Calculated properties

InPt6Y [P4/mmm] | r2SCAN | ε_2^inter(0.5 eV) 25 | ε_2^inter(0.75 eV) 36 | ε_2^inter(1 eV) 38 | ε_2^inter(1.25 eV) 35 | ε_2^inter(1.5 eV) 26 | ε_2^inter(2 eV) 29
OsRbCsF6 [P312] | r2SCAN | magnetization 0.11 T